1. InGeSbTe₃ (#156), keeping the InGeGaTe₃ lattice: DFT (r2SCAN) ⟨dNN⟩ 2.995 Å, average distance from the Sb site to its 6 nearest neighbors 3.053 Å
2. AgTlGeCl6 (P312): BLYP hole effective mass (harmonic mean over directions) 1.846 m₀
3. Fr₂MoOCl₅ (#107): HISS hole effective mass (harmonic mean over directions) 3.630 m₀, isotropic shear modulus μ (Hill approximation) 4.87 GPa, E_Hill 12.47 GPa, elastic stiffness c11 14.54 GPa, elastic stiffness c12 5.14 GPa, elastic stiffness c13 7.37 GPa
4. Cd2GeSiAs4 (I-4), at 3 GPa: DFT (r2SCAN) (remark: without LO-TO splitting) highest phonon wavenumber at q = 0 (without LO–TO splitting) 397 cm⁻¹
5. GdFe₂Si₂ (#139): MGGAC density of electronic states g(E) within roughly 0.2 eV on either side of the Fermi level 0.899 states/eV per atom, spin polarisation in the vicinity of the Fermi level -45.27 %, maximum atom-resolved spin moment 6.866 μB
6. Fr₂Tl₃InCl₆ (#38): optB88-vdW (remark: doubtful: the cells may differ in a second way, such as a distortion that only some of them made, so their differences needn't come from the stated change) theoretical bandgap energy 2.62 eV
7. RbIn₄ (#139): BEEF-vdW density of electronic states g(E) within roughly 0.2 eV on either side of the Fermi level 0.461 states/eV per atom
8. Ca3AtI5 (R3): rVV10 incompressibility 16 GPa
9. Pb₇SnS₈ (#225): DFT (r2SCAN) theoretical bandgap energy 0.21 eV
10. hexagonal delafossite YCuO₂, (10-10) plane strained biaxially by +1.6%: WC E_strained − E_unstrained 5.600 meV atom⁻¹, direction-averaged in-plane stress σip (positive for tension) 4.008 GPa
11. Cs₂Rb₂OBr₂ (#139): optB88-vdW elastic stiffness c44 3.06 GPa, Poisson's ratio (Voigt–Reuss–Hill average) 0.331
12. ZrTiBr₈ (#3): MACE-MPA-0+D3(BJ) (machine-learned potential) ΔHf -1.58 eV per atom
13. YGaO3 (R3c): DFT (r2SCAN) electron band mass 0.47 m₀
14. Ba₂MgS₂Cl₂ (#139): DFT (PBEsol) incompressibility 42 GPa
15. RbBe2F5 (C2): DFT (r2SCAN) ΔHf -3.44 eV per atom
16. In3GaAl2Sb6 (P-4m2): evGW@r²SCAN theoretical lowest direct bandgap 1.057 eV
17. ZrAsSe (#71): hybrid DFT (HSE06) lowest optical phonon frequency at Γ (imaginary shown as negative) 84.36 cm⁻¹
18. SnGeSe4 (C2/m), +0.75% biaxial strain in the (100) plane: N12-SX theoretical bandgap energy 0.87 eV
19. Lu2ZnSb (Amm2): hybrid DFT (HSE06) theoretical bandgap energy 0.00 eV
20. Ti4ZnCoN2 (Amm2), -1.2% biaxial strain in the (010) plane: HISS density of electronic states g(E) within roughly 0.2 eV on either side of the Fermi level 0.397 states/eV per atom, E_strained − E_unstrained 4.867 meV atom⁻¹, direction-averaged in-plane stress σip (positive for tension) -5.777 GPa
21. AlGa₃N₃As (#8): PET-OMat-S (machine-learned potential) volume per atom 14.1 Å³/atom
22. Ti₅Ge (#65): hybrid DFT (HSE06) density of electronic states g(E) within roughly 0.2 eV on either side of the Fermi level 0.542 states/eV per atom
23. CsSrGaCl₆ (#149): DFT (PBEsol) electron band mass 0.85 m₀
24. Mg₃Zn₃S₂Te₄ (#1): hybrid DFT (HSE06) ρ 4.224 g/cc, ⟨dNN⟩ 2.501 Å, length of lattice vector a 7.366 Å, lattice parameter b 7.366 Å, c-axis length 7.443 Å, average distance from Zn to its 4 nearest neighbors 2.567 Å
25. delafossite silver aluminate (#166), (10-10) plane strained biaxially by -1.5%: evGW0@PBEsol theoretical lowest direct bandgap 3.628 eV
26. RbAlSbH (#156): r²SCAN+D3(BJ)-ATM volume per atom 26.3 Å³/atom
27. CsTiO6Br (P312): DFT-LDA incompressibility 64 GPa
28. Zn₂SnSe₄ (#82), pressurized to 3 GPa: hybrid DFT (HSE06) theoretical lowest direct bandgap 1.827 eV
29. HfMg₅ (#65): DFT (PBEsol) volume per atom 21.7 Å³/atom
30. LiCl₂ (#2): DFT (PBEsol) theoretical lowest direct bandgap 2.579 eV
31. BeCd₃S₂Se₂ (#160), +1% biaxial strain parallel to (10-10), zero out-of-plane strain: DFT (PBEsol) E_strained − E_unstrained 2.068 meV atom⁻¹, direction-averaged in-plane stress σip (positive for tension) 1.381 GPa
32. Ga₂CO (#122): DFT (r2SCAN) hole effective mass (harmonic mean over directions) 0.900 m₀